Calculated properties

Within r²SCAN, the (001) surface of EuPdIn2 [Cmcm] (ending in In over EuPd) is found to have a work function of 4.1 eV.
Within r²SCAN+U, a neutral Mn vacancy in Mn2(PO4)Cl [Pna21] (site 4a at 0.12 0.1 0, Mn-rich) is found to have a formation energy of 5.7 eV.